Formula  Case  Functional  Remark  Result
orthorhombic (Pca2_1) Hf0.5Zr0.5O2(001) ferroelectric capacitor with W(110) electrodes at zero bias  8-cation-plane ordered-alloy film, bcc W electrodes strained to the film's in-plane lattice, abrupt monodomain model, P referenced to cubic fluorite, top electrode's interfacial plane replaced by Ru, polarization directed away from the top interface  TASK on r2SCAN+rVV10 geometries  not checked against measurements  E_z in the film (+z along the out-of-plane polarization) 0.6 MV/cm
a-InGaZnO (In:Ga:Zn = 1:3:2)  H atom (neighbours Zn at 1.57 Å (which has 3 O), Ga at 1.94 Å (3 O); nearest O at 2.48 and 2.77 Å) at an O vacancy holding one H (charge -1; as H on metal; the missing O was bonded to 2 Ga and 1 Zn; nearest metals Ga at 1.5 Å, Ga at 1.6 Å, Zn at 2.0 Å, Ga at 3.5 Å and Zn at 3.5 Å)  LAK on r2SCAN geometries  such values missed their lab check, which had only other elements; a learned potential made the glass; metals trap two of the electrons, and in HSE06 such forms are almost never as stable as charge +1  ²H quadrupole coupling constant C_Q 0.069 MHz; EFG tensor asymmetry 0.25